| Formula | System | Method | Mean density of states in a window of roughly ±0.2 eV centred on EF [states/eV per atom] | Spin polarization ratio near the Fermi energy [%] | Maximum spin magnetic moment on a single atom [μ_B] |
|---|---|---|---|---|---|
| Mn3Ga2Al2 | (100) thin film, approximately 8 Å thick, indexed in the ordered unit cell, with In on the outermost Al sites | HISS | 0.387 | -24.23 | 4.007 |